Calculations on a neutral Ta antisite on the Al site in AlTa3B8 [P6/mmm] (48 atoms per supercell) with r2SCAN+D3(BJ)-ATM yield a mean density of states in a window of roughly ±0.4 eV centred on EF of 0.249 states/eV per atom. Calculations on Heusler MnCo2Si [Fm-3m] with r2SCAN yield a mean density of states in a window of roughly ±0.4 eV centred on EF of 0.308 states/eV per atom, a spin polarization near EF of 84.33 % and a maximum spin magnetic moment on a single atom of 3.169 Bohr magnetons. In experiments on it, the ordered moment is 3.6 μB (L21, for Mn). With OFR2, we obtain for Ta2CSeS [P2/m] a mean density of states in a window of roughly ±0.4 eV centred on EF of 0.244 states/eV per atom. With HSE12, we obtain for Hf4In2ScN7 [C2/m] a mean density of states in a window of roughly ±0.4 eV centred on EF of 0.115 states/eV per atom. With vdW-DF3-opt2, we obtain for a neutral vacant Mo site in Al4Mo2Sc [I4/mmm] (28 atoms per supercell) a mean density of states in a window of roughly ±0.4 eV centred on EF of 0.496 states/eV per atom. Calculations on a C dopant on a N site (site 2 of 4) in Ga5N4As [R3m] (sublattice concentration 1/16) with HSE06 yield a mean density of states in a window of roughly ±0.4 eV centred on EF of 0.048 states/eV per atom. Calculations on Al5Ni4Ti [P4/mmm] with rMS-RPBEl yield a mean density of states in a window of roughly ±0.4 eV centred on EF of 0.497 states/eV per atom. Calculations on a neutral Ti vacancy (10-fold site) in Ti3Co5 [Pbam] (32-atom cell) with r2SCAN (remark: doubtful) yield a mean density of states in a window of roughly ±0.4 eV centred on EF of 0.677 states/eV per atom, a spin polarization near EF of -7.19 % and a maximum spin magnetic moment on a single atom of 2.150 Bohr magnetons. With HSE06, we obtain for Ga16Cd2Ag18Ca9 [I4mm] (close dopant pair) a mean density of states in a window of roughly ±0.4 eV centred on EF of 0.422 states/eV per atom. With r2SCAN, we obtain for a Cu dopant on a Ni site (next to 1 Co and 11 Ni) in Ni8Co [I4/mmm] (sublattice concentration 1/24) a mean density of states in a window of roughly ±0.4 eV centred on EF of 1.089 states/eV per atom, a spin polarization near EF of -74.40 %, a total magnetic moment per cell of 22.91 Bohr magnetons and a maximum spin magnetic moment on a single atom of 2.079 Bohr magnetons. With PBEsol, we obtain for GaPdY2 [P4/mmm] a mean density of states in a window of roughly ±0.4 eV centred on EF of 0.599 states/eV per atom. Calculations on CaFeB [P4/nmm] with PBEsol yield a mean density of states in a window of roughly ±0.4 eV centred on EF of 0.775 states/eV per atom, a spin polarization near EF of -30.63 % and a maximum spin magnetic moment on a single atom of 0.753 Bohr magnetons. With r2SCAN+SOC, we obtain for a neutral vacant Ga site (5-fold site) in SnGa3Ir4Ca2 [P-4m2] (30 atoms per supercell) a mean density of states in a window of roughly ±0.4 eV centred on EF of 0.512 states/eV per atom. Calculations on a neutral Nb antisite on the Ti site in Nb3TiCN3 [Pm-3m] (32 atoms per supercell) with AM05 yield a mean density of states in a window of roughly ±0.4 eV centred on EF of 0.460 states/eV per atom. With HSE06, we obtain for C substituting for N (site 2 of 2) in Ti4N3 [I4/mmm] (16.7% C) a mean density of states in a window of roughly ±0.4 eV centred on EF of 0.427 states/eV per atom. Calculations on a neutral vacant Hf site in Ni4CoHf [F-43m] (24 atoms per supercell) with HSE06 yield a mean density of states in a window of roughly ±0.4 eV centred on EF of 0.445 states/eV per atom, a spin polarization near EF of -48.97 %, a total magnetic moment per cell of 14.49 Bohr magnetons and a maximum spin magnetic moment on a single atom of 2.391 Bohr magnetons. With PBEsol, we obtain for Pd4Fe3Pt5Co4Ni4 [I4mm] a mean density of states in a window of roughly ±0.4 eV centred on EF of 1.231 states/eV per atom, a spin polarization near EF of -31.77 %, a maximum spin magnetic moment on a single atom of 2.889 Bohr magnetons and a mixing energy relative to PdFe2CoNi and PdPt2CoNi in the P4mm structure of -15.59 meV per atom. With PBEsol, we obtain for RuCo4Si5 [P4/mmm] a mean density of states in a window of roughly ±0.4 eV centred on EF of 0.662 states/eV per atom. Calculations on a Zn dopant on a Ga site (site 2 of 3) in Ga4Pt3IrLa2 [C222] (sublattice concentration 1/12) with HSE06 yield a mean density of states in a window of roughly ±0.4 eV centred on EF of 0.461 states/eV per atom. Calculations on an As dopant on a Sb site in CuTi5Sb3 [P63/mcm] (sublattice concentration 1/12) with r2SCAN yield a mean density of states in a window of roughly ±0.4 eV centred on EF of 0.675 states/eV per atom. Calculations on RbO8 [P4/mmm] with r2SCAN+D3(BJ) yield a mean density of states in a window of roughly ±0.4 eV centred on EF of 0.400 states/eV per atom. Calculations on TiSc4As5 [I4/m] with r2SCAN yield a mean density of states in a window of roughly ±0.4 eV centred on EF of 0.342 states/eV per atom. With HSE06, we obtain for SnZnAu2Sr [I-4m2] a mean density of states in a window of roughly ±0.4 eV centred on EF of 0.376 states/eV per atom. With SOGGA11, we obtain for InAl7Cu2Ag4 [Pm] (close dopant pair) a mean density of states in a window of roughly ±0.4 eV centred on EF of 0.346 states/eV per atom. With MS-B86bl, we obtain for a neutral N interstitial in RhIr6Mo [P-6m2] (24 atoms per supercell) a mean density of states in a window of roughly ±0.4 eV centred on EF of 0.885 states/eV per atom. Calculations on Sr6PtNi [P-31c] with HSE06 yield a mean density of states in a window of roughly ±0.4 eV centred on EF of 0.557 states/eV per atom. Calculations on Pt6Fe4WMo [I4/mmm] with PBEsol yield a mean density of states in a window of roughly ±0.4 eV centred on EF of 0.752 states/eV per atom, a spin polarization near EF of -22.72 %, a maximum spin magnetic moment on a single atom of 2.894 Bohr magnetons and a mixing energy relative to MoFe2Pt3 and WFe2Pt3 in the P4/mmm structure of -1.939 meV per atom. With LDA, we obtain for a Mn dopant on a Fe site in Al8Fe4Hf [I4/mmm] (25% Mn-doped) a mean density of states in a window of roughly ±0.4 eV centred on EF of 0.685 states/eV per atom, a spin polarization near EF of -6.62 %, a total magnetic moment per cell of 4.602 Bohr magnetons and a maximum spin magnetic moment on a single atom of 1.302 Bohr magnetons. Calculations on ScZnMg11 [C2/m] with LDA yield a mean density of states in a window of roughly ±0.4 eV centred on EF of 0.436 states/eV per atom. Calculations on Pt substituting for Pd (12-fold site) in SrPd6Si4 [P-6m2] (1 in 18) with PBEsol yield a mean density of states in a window of roughly ±0.4 eV centred on EF of 0.369 states/eV per atom. Calculations on a Zr dopant on a Sc site in scandium digermanide (ScGe2) [C2/c] (sublattice concentration 1/10) with PBEsol yield a mean density of states in a window of roughly ±0.4 eV centred on EF of 0.376 states/eV per atom. With r2SCAN, we obtain for a Ru dopant on a Rh site (next to 8 Ti) in Rh2MoTi3 [P-3m1] (sublattice concentration 1/12) a mean density of states in a window of roughly ±0.4 eV centred on EF of 0.415 states/eV per atom.